Calculated properties

W2Ga2Al7(010) surface (space group C2/m), film thickness 4.1 Å | rMS-RPBEl (remark: doubtful: it includes the strain energy of another functional's geometry) | specific surface energy 1.49 J m-2